Calculated properties

Formula; Space group; System; Method; Remark; Result
cubic Ir3 W1; Pm-3m, no. 221; -; hybrid DFT (HSE06); -; DOS within ~0.4 eV of E_F 0.571 states/eV per atom
tetragonal Cu1 In1 Pd2; P4/mmm, no. 123; -; HISS; -; DOS within ~0.4 eV of E_F 0.193 states/eV per atom
tetragonal Cu9 Ge1 Zn2; P4/mmm, no. 123; -; DFT (r2SCAN); -; DOS within ~0.4 eV of E_F 0.278 states/eV per atom
Sc4CNO2; I4/mmm; Y substituting for Sc (next to 1 C, 1 N and 4 O), 1 in 16; DFT (PBEsol); -; DOS within ~0.4 eV of E_F 0.200 states/eV per atom
tetragonal C1 La1 Si2 V2; P4/mmm, no. 123; Al incorporated on the Si sublattice, 1 in every 8 substituted; OFR2; -; DOS within ~0.4 eV of E_F 0.634 states/eV per atom
Fe2Pd5; P-1; Al substituting for Fe, 1 in 8; HISS; -; "DOS within ~0.4 eV of E_F 0.230 states/eV per atom; spin polarization around the Fermi energy -18.59 %; total magnetization of the cell 27.86 μB; maximum local spin moment 3.646 μB"
B20 PdAl; -; Mg incorporated on the Al sublattice, 1 in every 16 substituted; hybrid DFT (HSE06); -; DOS within ~0.4 eV of E_F 0.258 states/eV per atom
hexagonal Pt2Si; -; Cr incorporated on the Si sublattice (site 1 of 2), 11.1% Cr-doped; BEEF-vdW; -; "DOS within ~0.4 eV of E_F 0.397 states/eV per atom; spin polarization around the Fermi energy 34.73 %; total magnetization of the cell 2.823 μB; maximum local spin moment 2.732 μB"
MoSi2-type Ti2Pd; -; Mo incorporated on the Pd sublattice, 1 in every 9 substituted; MS0; -; DOS within ~0.4 eV of E_F 0.717 states/eV per atom
tetragonal Pd1 Pt1 Sn4; P4/mmm, no. 123; -; DFT (r2SCAN); -; DOS within ~0.4 eV of E_F 0.352 states/eV per atom
hexagonal As1 Rh6 Sb3 Sr1; P-6m2, no. 187; -; WC; -; DOS within ~0.4 eV of E_F 0.481 states/eV per atom
tetragonal Al1 Mg1 Sn2 Sr1; I-4m2, no. 119; Ga incorporated on the Sn sublattice, 1 in every 10 substituted; MGGAC; -; DOS within ~0.4 eV of E_F 0.339 states/eV per atom
A15 Mo3Pt; Pm-3n; Ga substituting for Pt, 1 in 8; hybrid DFT (HSE06); -; DOS within ~0.4 eV of E_F 0.738 states/eV per atom
trigonal Co2 Hf3 Ni1 Si3; P3m1, no. 156; neutral Hf monovacancy (next to 3 Co, 1 Ni and 6 Si), 36-site supercell; r2SCAN+rVV10; -; "DOS within ~0.4 eV of E_F 0.520 states/eV per atom; spin polarization around the Fermi energy 0.48 %; total magnetization of the cell 3.632 μB; maximum local spin moment 1.252 μB"
tetragonal Al1 Ir2 Ti1 Y1; I-4m2, no. 119; neutral Ir monovacancy, 25-site supercell; rSCAN; -; DOS within ~0.4 eV of E_F 0.735 states/eV per atom
cubic Au1 Bi1 Sr1; F-43m, no. 216; -; TM; -; DOS within ~0.4 eV of E_F 0.154 states/eV per atom
tetragonal Al1 Co2 Ga1 Ir2 Ti2; P-4m2, no. 115; Mn incorporated on the Ti sublattice (site 1 of 2), 1 in every 8 substituted; DFT (PBEsol); -; "DOS within ~0.4 eV of E_F 0.450 states/eV per atom; spin polarization around the Fermi energy 48.20 %; total magnetization of the cell 11 μB; maximum local spin moment 3.213 μB"
monoclinic Al1 C4 Ta2 Ti1; P2/m, no. 10; -; DFT-LDA; -; DOS within ~0.4 eV of E_F 0.237 states/eV per atom
hexagonal Ga2 Mg5 Zn1; P6_3/mmc, no. 194; Au incorporated on the Mg sublattice (4-fold site), 1 in every 30 substituted; r2SCAN+SOC; -; DOS within ~0.4 eV of E_F 0.260 states/eV per atom
Mg2Ag2In; P4/mbm; -; MS-B86bl; doubtful; DOS within ~0.4 eV of E_F 0.261 states/eV per atom
monoclinic C5 Hf1 Ta5; C2/m, no. 12; -; DFT (r2SCAN); -; DOS within ~0.4 eV of E_F 0.306 states/eV per atom
Ti2GaN MAX phase; -; In incorporated on the Ti sublattice, 2.78% In-doped; hybrid DFT (HSE06); -; DOS within ~0.4 eV of E_F 0.310 states/eV per atom
rhombohedral Pt1 S4 Se3 Y8; R-3m, no. 166; neutral interstitial H, 32-site supercell; DFT (PBEsol); -; DOS within ~0.4 eV of E_F 0.424 states/eV per atom
hexagonal Cu1 Mg3 Y2; P6_3/mmc, no. 194; -; r2SCAN+SOC; -; DOS within ~0.4 eV of E_F 0.935 states/eV per atom